* MoN [Pnma], F migration by the interstitial mechanism, in the slowest direction, along [100]: RPBE + harmonic transition-state theory on rescaled r2SCAN geometries and vibrations (remark: not checked against measurements; the small cell strains the saddle, raising its energy; most of the impurity would be trapped at vacancies, so a measured diffusivity would be lower) log₁₀ D (D in m²/s) at 100 °C -40.8, log₁₀ D (D in m²/s) at 400 °C -25.1, log₁₀ D (D in m²/s) at 800 °C -17.9, diffusion E_a (local Arrhenius slope, 400 °C) 2.60 eV, log₁₀[D₀/(m² s⁻¹)] at 400 °C -5.7
* VSi2 [P6222], He migration by the interstitial mechanism, in the fastest direction, along [001]: r2SCAN + harmonic transition-state theory (remark: not checked against measurements; rough, as the barrier is comparable to kT; most of the impurity would be trapped at vacancies, so a measured diffusivity would be lower; reaching this path from the most stable site may cost more) log₁₀ D (D in m²/s) at 100 °C -7.8, log₁₀ D (D in m²/s) at 400 °C -7.3, log₁₀ D (D in m²/s) at 800 °C -7.0, diffusion E_a (local Arrhenius slope, 400 °C) 0.09 eV, log₁₀[D₀/(m² s⁻¹)] at 400 °C -6.6
* hexagonal Ta5N6 [P63/mcm, no. 193], H interstitial migration, (001) in-plane diffusion, the slowest direction, tunnelling not included: r2SCAN + harmonic transition-state theory (remark: not checked against measurements; the real crystal is probably full of vacancies, unlike this ideal one; most of the impurity would be trapped at vacancies, so a measured diffusivity would be lower) log₁₀ D (D in m²/s) at 100 °C -43.7, log₁₀ D (D in m²/s) at 400 °C -26.8, log₁₀ D (D in m²/s) at 800 °C -18.9, diffusion E_a (local Arrhenius slope, 400 °C) 2.81 eV, log₁₀[D₀/(m² s⁻¹)] at 400 °C -5.7
* Ta4N3 [I4/mmm], C migration by the interstitial mechanism, on the way C takes a site of N and pushes that atom out, in the fastest direction, within the (001) plane: r2SCAN + harmonic transition-state theory (remark: not checked against measurements; a lower path may have been missed) log₁₀ D (D in m²/s) at 100 °C -62.6, log₁₀ D (D in m²/s) at 400 °C -37.0, log₁₀ D (D in m²/s) at 800 °C -25.1, diffusion E_a (local Arrhenius slope, 400 °C) 4.25 eV, log₁₀[D₀/(m² s⁻¹)] at 400 °C -5.2